Computed values

Within r²SCAN+rVV10, vacancy-compensated Al-doped Pca2₁ ZrO2, Al on 6.25% of cation sites and vacancies on 1.56% of O sites (zero pressure, single Zr30Al2O63 SQS realization, uniform (no nucleation or domain walls) switching through the tetragonal phase) (remark: not checked against measurements; the reversed state isn't stable) is found to have a barrier to reach the tetragonal phase of 10.9 meV per formula unit.